Simulation summary

## pristine TiN(100), reaction [C5H7O2]* + Ru(cymene)(chd) → [C5H7O2]Ru(cymene)* + chd (Ru(cymene)(chd) = (1,3-cyclohexadiene)(p-cymene)ruthenium) at a full inhibitor layer of acetylacetone (enol) (bound by Hacac → C5H7O2* + ½ H2; 3.4 per nm²), surface cell area 1.78 nm², p = 10 Pa
transition-state theory on r2SCAN+rVV10 results
remark: not checked against measurements; from a constrained structure, not a true saddle; with estimated vibrations
base-10 logarithm of the reactive sticking coefficient, 250 °C: -52.1

## amorphous HfO2 film surface with an areal OH density of 6.7/nm², reaction Ru(tmm)(CO)3 → Ru(tmm)(CO)2* + CO (Ru(tmm)(CO)3 = tricarbonyl(trimethylenemethane)ruthenium) at a full inhibitor layer of (dimethylamino)trimethylsilane (bound by SiMe3(NMe2) + H* → SiC3H9* + C2H7N; 2.5 per nm²), less one molecule per cell,, surface cell area 1.19 nm², p = 10 Pa
transition-state theory on ωB97M-V//r2SCAN+rVV10 results
remark: not checked against measurements; an unconfirmed saddle; one patch of a glass that a learned potential made; the top may be a constrained point on the way into the layer; with estimated vibrations
base-10 logarithm of the reactive sticking coefficient, 250 °C: -13.9